{"compound": "InSbSe2Te", "space_group": "R3m", "method": "LDA", "E_form [eV atom⁻¹]": -0.3}
{"compound": "HfNbCN", "space_group": "R3m", "method": "revPBE", "remark": "doubtful: it includes the strain energy of another functional's geometry", "E_form [eV atom⁻¹]": -1.2}
{"compound": "AgGaTe2", "space_group": "C2/m", "experiment": "AgGaTe2 (I-42d): formation enthalpy -140.2 kJ/mol", "method": "r2SCAN", "E_form [eV atom⁻¹]": -0.2}
{"compound": "In5GaNAs5", "space_group": "Cm", "method": "PBE+SOC", "remark": "doubtful: it includes the strain energy of another functional's geometry", "E_form [eV atom⁻¹]": -0.1}